Simulation summary

[HSE06 + Boltzmann transport with a constant relaxation time] Na3Hg2 (P42/mnm, #136), r2SCAN-optimized geometry (remark: the same calculation in r2SCAN missed its lab check on Hall coefficients for a constant mean free path; so anisotropic that a polycrystal's value can lie far from the mean): ordinary RH (B ∥ a, B → 0, 295 K) = 0.485 ×10⁻¹⁰ m³/C, RH (ordinary, B → 0, B ∥ c, T = 295 K, negative if electron-like) = -12.9 ×10⁻¹⁰ m³/C, orientationally averaged weak-field ordinary Hall coefficient at 295 K = -3.98 ×10⁻¹⁰ m³/C
[LAK + Boltzmann transport with a constant mean free path] MgCu4In (F-43m, #216), r2SCAN-optimized geometry (remark: the same calculation in r2SCAN missed its lab check; the mean Hall coefficient's sign depends on the scattering that is assumed): normal Hall coefficient at 295 K (low field, negative for n-type conduction) = 0.812 ×10⁻¹⁰ m³/C
[PBEsol + Boltzmann transport with a constant relaxation time] Y2Mo3Si4 (P21/c, #14), r2SCAN-relaxed structure, c < a < b (remark: the same calculation in r2SCAN missed its lab check on Hall coefficients for a constant mean free path): orientationally averaged weak-field ordinary Hall coefficient at 295 K = -10.8 ×10⁻¹⁰ m³/C
[LAK + Boltzmann transport with a constant mean free path] ScIr3B (Pm-3m), r2SCAN structure (remark: the same calculation in r2SCAN missed its lab check): normal Hall coefficient at 295 K (low field, negative for n-type conduction) = 0.330 ×10⁻¹⁰ m³/C